r²SCAN with HSE06 band edges run on zinc-blende BP (space group F-43m), interstitial Al, in the growth that favours it most, with chemical potentials relative to the elements of -0.79 eV for Al (remark: a lower state may be missing; not checked against measurements) finished: formation energy (charge +1, Fermi level at VBM) = 7.32 eV, formation energy (charge 0, Fermi level at VBM) = 9.01 eV
r²SCAN run on non-crystalline In–Ga–Zn oxide with [In]:[Ga]:[Zn] = 2:1:1, In atom (neighbours O at 2.06, 2.07, 2.08, 2.13 and 2.50 Å; nearest metal Ga at 3.11 Å; 2.34 Å from the defect) at an O vacancy (charge +1; the missing O was bonded to 3 In and 1 Zn; nearest metals In at 2.0 Å, Zn at 2.1 Å, In at 2.3 Å, In at 2.3 Å and In at 3.7 Å) (remark: a learned potential made the glass; it may ionize in a larger cell; this form is never the stable one in HSE06) finished: integrated s spin density within the atom's PAW sphere = 0.010 electrons, p-orbital spin population in the atom's PAW sphere = 0.006 electrons, d-orbital spin population in the atom's PAW sphere = 0.003 electrons
HSE06 run on interstitial H near the interfaces of SiO2 on 4H-SiC(0001) and (000-1), 1.6 Å into the amorphous SiO2 from interface 1, the Si face, (0001), of 4H-SiC against SiO2, bonded to 1 O at charge +1, bonded to 1 Si at charge -1 (remark: one site in one model; a metastable level; the H stays a proton, with its electrons on the stack's own atoms; its depth differs with its charge; this method missed its lab check) finished: Et − Ev (0/-1), 4H-SiC = 1.82 eV, depth of the 0/-1 charge transition level below the conduction band edge of 4H-SiC = 1.32 eV, (0/-1) charge transition level above the VBM of amorphous SiO2 = 4.07 eV, CTL (0/-1) depth below the a-SiO2 CBM = 3.41 eV
HSE06 at r²SCAN's lattice run on Si (silicon), defect pair of an interstitial carbon atom and a substitutional bismuth impurity, charge +1, Cs symmetry, local vibrational mode: the 2nd highest of 3, mainly a stretch of Si-C finished: harmonic vibrational frequency (64-site supercell, single k-point) = 962 cm-1
r²SCAN+rVV10//rev-vdW-DF2 run on CH3N(CH)CH2CN(CH3)CH3 on Ni(111) (remark: the same calculation in rev-vdW-DF2 missed its lab check) finished: formation energy relative to CH4(g), NH3(g) and H2(g) = 6.47 eV
PBE0-D3(BJ)//ωB97X-D3(BJ) run on loss of H⁻ from SiH(CF3) on gas-phase electron attachment to leave neutral Si(CF3) (remark: not checked against measurements) finished: thermochemical reaction threshold ΔE(0 K) = 2.52 eV
r²SCAN with HSE06 band edges run on monoclinic WO3 (tungsten(VI) oxide) (space group P21/c, No. 14), calcium incorporated on the tungsten sublattice, under the most favourable growth conditions for the dopant, Δμ_Ca = -6.87 eV and Δμ_W = -5.96 eV relative to the elemental phases (remark: not checked against measurements) finished: formation energy (charge -4, Fermi level at VBM) = 13.30 eV
ωB97X-D3(BJ) run on gaseous MgH2⁺, doublet, in loosely held pieces, cation of: magnesium dihydride finished: minimum Mg-H distance = 2.485 Å, H–Mg–H angle = 17 deg
rev-vdW-DF2 run on 6-layer stack of H-MoTe2 in AbA BcB AbA BcB AbA BcB stacking, site order: bottom to top, uppercase = anion (remark: not checked against measurements) finished: ⟨φ⟩_2 − ⟨φ⟩_1 (layer averages of the electrostatic potential at the atoms, numbered from the lowest layer) = -43.5 mV, ⟨φ⟩_3 − ⟨φ⟩_2 (layer averages of the electrostatic potential at the atoms, numbered from the lowest layer) = 51.3 mV, ⟨φ⟩_4 − ⟨φ⟩_3 (layer averages of the electrostatic potential at the atoms, numbered from the lowest layer) = -51.4 mV, ⟨φ⟩_5 − ⟨φ⟩_4 (layer averages of the electrostatic potential at the atoms, numbered from the lowest layer) = 51.3 mV, ⟨φ⟩_6 − ⟨φ⟩_5 (layer averages of the electrostatic potential at the atoms, numbered from the lowest layer) = -62.8 mV
ωB97M-V//ωB97X-D3(BJ) run on gaseous CoI(CO)3⁻, anion of: tricarbonyliodocobalt finished: multiplicity of the electronic ground state = 2
PBEsol on HSE06 geometries run on Si3N4/Si(001), model's 39 Si atoms bonded to four N in the amorphous Si3N4 in a stack (remark: atoms' shifts narrowly missed their lab check; one small model of the interface; the frozen core made Si's shifts 12% too large in test molecules; includes this model's interface dipole) finished: avg. initial-state Si 2p CLS vs. mean BE of interior Si = 1.10 eV, minimum initial-state ΔBE(Si 2p) vs. mean line in the Si interior = 0.33 eV, max. initial-state Si 2p BE shift (vs. mean BE in the Si interior) = 1.65 eV
rev-vdW-DF2 run on Pd(111) with one Pd atom 4.5 Å below the surface replaced by Mo (remark: this method missed its lab check on pure metals) finished: substitution energy E_sub (Mo on the Pd site, elemental solid reference states) = -1.27 eV
r²SCAN+rVV10 run on clean Si0.75Ge0.25(001)-(2×1), coherently strained to the Si lattice constant (−1.0%), reaction SiH2Cl2(g) → SiHCl2* + H* (dissociative adsorption) at the two atoms of one dimer (bare Si and bare Si), in-plane supercell area 2.36 nm² (remark: not checked against measurements; one random arrangement of the alloy) finished: ΔE_ads before reaction (negative if bound) = -0.41 eV, overall reaction energy, from the separated reactants to the product = -2.41 eV
r²SCAN-D4//ωB97X-D3(BJ) run on loss of Cl⁻ from LaCl3(C2H4) on gas-phase electron attachment to leave neutral LaCl2(C2H4) (remark: not checked against measurements) finished: thermochemical reaction threshold ΔE(0 K) = 1.05 eV
HSE06 on r²SCAN geometries run on amorphous InGaZnO4 (cooled at 3 K/ps), O atom (bonded to 3 In and 1 Ga at 1.94 to 2.34 Å), defect-free, quenched sample 4 (remark: such values missed their lab check; a learned potential made the glass) finished: ¹⁷O quadrupolar coupling constant C_Q = 2.61 MHz
transition-state theory on ωB97M(2)//PBE0-D3(BJ) with Lindemann falloff run on gas-phase reaction SiH3I → SiHI + H2 (remark: the same calculation in ωB97M-V missed its lab check on main-group rates) finished: log10 of the first-order rate constant in s⁻¹ at 300 °C under 100 Pa of N2 = -10.6
r²SCAN-D4/SMD//B3LYP-D4 with no outer waters and a literature proton hydration energy run on the aqueous equilibrium [Ru(C3H4N2)(H2O)5]²⁺ ⇌ [Ru(C3H4N2)(OH)(H2O)4]⁺ + H⁺, ligand, in any protonation state: imidazole (remark: the same calculation in ωB97M-V/SMD missed its lab check; the method's mean absolute error on like measurements is 4.0 log units) finished: acid dissociation constant (pKa) at 25 °C = 8.8
r²SCAN+rVV10 run on amorphous SiO2 surface carrying 4.1 × 10¹⁴ OH/cm², band of the Si-O stretch of O bonded to two Si (mixed with the O-Si stretch of SiH3 bonded to O; umbrella of SiH3 bonded to O; one mode per cell) at the reacting site before the step O-H* + O-SiH3* → (O)2SiH2* + H2 (earlier: SiH3(NiPr2) binds at O-H and loses NiPr2 as HNiPr2), 1.5 nm² per periodic cell (remark: one small patch, and a learned potential made the glass) finished: average length of the bonds undergoing the stretching vibration = 1.627 Å, Cartesian force constant of the bonded pair projected onto the bond axis = 24.4 eV/Å², contribution of the assigned motion to the band = 31 %
ωB97M-V//ωB97X-D3(BJ) run on the gas-phase dissociative ionization e⁻ + HNsBu2 → CH3CH2CH(CH3)NHC(CH3)CH2CH3 + H⁺ + 2 e⁻, parent molecule: di-sec-butylamine finished: thermochemical reaction threshold ΔE(0 K) = 17.25 eV
ωB97X-D3(BJ) run on transition state for protolytic elimination of HF from NbF5 + (CH3)3CNH2 to form Nb((CH3)3CNH)F4 in the gas phase, singlet pathway finished: breaking niobium–fluorine bond distance = 2.46 Å, Nb–F Mayer BO (bond being broken) = 0.25, breaking hydrogen–nitrogen bond distance = 2.29 Å, H–N Mayer BO (bond being broken) = 0.00, forming Nb–N bond length = 1.98 Å, Mayer bond order of the forming Nb-N bond = 1.03
rev-vdW-DF2//r²SCAN+rVV10 run on bare Ru(0001) surface, trichloro(cyclopentadienyl)hafnium adsorbed on a full inhibitor layer of aniline (bound by aniline → C6H6N* + ½ H2; 1.9 per nm²), in-plane cell area 1.57 nm² (remark: not checked against measurements) finished: molecular E_ads, negative for exothermic adsorption = -2.15 eV
RPBE//rev-vdW-DF2 run on OSiO adsorbed on Al/Sc-terminated Al3Sc(111) (remark: the same calculation in rev-vdW-DF2 missed its lab check) finished: formation energy relative to H2O(g), SiH4(g) and H2(g) = -2.13 eV
PBE0-D3(BJ)//ωB97X-D3(BJ) run on the gas-phase abstraction CoCl2 + H → CoCl + HCl (remark: the same calculation in ωB97M-V missed its lab check on activation energies; the saddle lies below the separated products) finished: ΔH‡ (298 K, triplet path, vs. separated reactants) = -105.6 kJ mol⁻¹
HSE06 on r²SCAN geometries run on amorphous In-Ga-Zn oxide (In:Ga:Zn = 1:3:2), O vacancy (charge +1; the missing O was bonded to 1 In, 1 Ga and 1 Zn; nearest metals Ga at 1.7 Å, Zn at 2.0 Å, In at 2.5 Å, Ga at 3.1 Å and In at 3.4 Å) (remark: not checked against measurements; a learned potential made the glass; this form is never the stable one in HSE06) finished: square root of the second central moment of the full EPR spectrum due to In, Ga and H hyperfine interactions = 61.8 mT, root-mean-square width of the entire electron spin resonance spectrum arising from indium, gallium and hydrogen hyperfine interactions (neglecting the nucleus that broadens it most) = 5.0 mT, spin PR (fraction of the ~170-atom supercell) = 0.038